Compound; Symmetry; Case; Theory; Remark; Result
β-gallium sesquioxide; -; Hf-for-Ga substitution complexed with a Ca-for-Ga substitution, minimum-energy configuration at every charge state; DD-r2SCAN; not checked against measurements; "charge-state +1 relaxation volume, Fermi level pinned to the valence band edge 21.4 Å3; relaxation volume in charge state +1 with the Fermi level at the conduction band minimum 28.6 Å3"
monoclinic hafnium(IV) oxide; #14; Sc-for-Hf substitution complexed with a C-for-O substitution, minimum-energy configuration at every charge state; r2SCAN; not checked against measurements; "charge-state +3 relaxation volume, Fermi level pinned to the valence band edge 3.3 Å3; relaxation volume in charge state +3 with the Fermi level at the conduction band minimum 5.9 Å3; gradient of formation energy against tensile biaxial strain, (001) plane, charge +3, p-type limit (EF at VBM) -78 meV/%; slope of defect formation energy vs. tensile strain, uniaxial stress along [100], charge +3, Fermi level at the valence band edge 29 meV/%"
rhombohedral LaAlO3; R-3c; Mg on Al's site next to a vacancy of O, in its lowest form at each charge; r2SCAN; "rough, as the host's stress is far from linear; not checked against measurements"; relaxation volume ΔV_rel of the 0 charge state 4.5 Å3
4H-SiC; P63mc; N on C's site next to S on C's site, in its lowest form at each charge; HSE06; not checked against measurements; "charge-state +1 relaxation volume, Fermi level pinned to the valence band edge 9.0 Å3; relaxation volume in charge state +1 with the Fermi level at the conduction band minimum 9.3 Å3; gradient of formation energy against tensile biaxial strain, (001) plane, charge +1, p-type limit (EF at VBM) -343 meV/%; dE_f/dε for uniaxial stress ∥ [100] (ε > 0 in tension, q = +1, EF = E_VBM, min. over orientations) -162 meV/%; max. dE_f/dε over orientations (uniaxial stress ∥ [100], tensile ε > 0, q = +1, EF = E_VBM) -83 meV/%"